At the PBE+D3(BJ) level, ordered W0.5Mo0.5S2 [P-6m2, No. 187] (-2.4% strain applied along the [11-20] axis) shows a total (electronic + ionic) dielectric constant of 12.2.

At the vdW-DF-cx level, SnMoSe3Te [P3m1, No. 156] shows a total DOS at the Fermi energy of 0.323 states/eV per atom.

According to PBE, Sn2GePb5 [P3m1, No. 156] (remark: doubtful: it includes the strain energy of another functional's geometry) has a ΔHf of 0.24 eV per atom.

According to PBEsol, tungsten mononitride [P6_3mc, No. 186] has a density of states within about 0.2 eV of the Fermi energy of 0.670 states/eV per atom and an average electron speed at the Fermi level of 4.043 10⁵ m/s.

At the PBEsol level, PbBi2SnO6 [R32, No. 155] (external pressure of 7.5 GPa) shows a mean atomic volume of 15.2 Å³ per atom.

According to r²SCAN, InGaAlP3 [P3m1, No. 156] has a me* of 0.14 m_e.

According to PET-OMat-S (machine-learned potential), lanthanum scandate [P3m1, No. 156] (remark: doubtful: the cell is unstable against strain in DFT) has an elastic modulus C11 of 178.1 GPa, an elastic modulus C12 of 131.9 GPa, an elastic modulus C13 of 58.90 GPa, an elastic modulus C33 of 126.5 GPa and an elastic modulus C44 of 55.52 GPa.

According to optB88-vdW, VSnTe4 [P3m1, No. 156] (NSP calculation) has a density of states within about 0.4 eV of the Fermi energy of 0.955 states/eV per atom.